Computed values

Ga(OH)2Cl (P1)
functional: r2SCAN
net magnetic moment μ: 0.00 μB per atom